DFT results

dissociation step *Ir(CH$_2$CHCH$_2$)(CO)$_3$ → *Ir(CH$_2$CHCH$_2$)(CO)$_2$ + *CO on O/Ir(211) with 7.7 O atoms per nm² already on the surface, 1.82 nm² cell
functional: optB88-vdW//rev-vdW-DF2
remark: the same calculation in rev-vdW-DF2 missed its lab check on clean surfaces' barriers
E$_{TS}$ − E(gas-phase reactant): -2.09 eV

the reaction Ru(CH3)Cp(CO)2* → Ru(CH3)(CO)2* + (Cp)* on Ru(0001) precovered with 10.1 O per nm², 1.59 nm² cell
functional: RPBE//rev-vdW-DF2
remark: DFT didn't follow the whole path
E$_{TS}$ − E(gas-phase reactant): 2.86 eV

the reaction MoF5* → MoF4* + F* on Mo(110) precovered with 7.1 CH3 per nm², 1.12 nm² cell
functional: RPBE//rev-vdW-DF2
remark: the barrier may be too high, as the path starts above the reactants' lowest state
E$_{TS}$ − E(gas-phase reactant): 0.22 eV
ΔE$_{TS}$ relative to the clean surface (gas-phase reference for both): 2.71 eV

SiH$_2$F$_2$* → SiH$_2$F* + F* on Rh(100)
functional: RPBE//rev-vdW-DF2
remark: the path may rise further; it probably has a faster way to split; only an estimate, as no saddle converged; a reactant or product has no intact minimum; further bonds break past the saddle
E$_{TS}$ − E(gas-phase reactant): 0.23 eV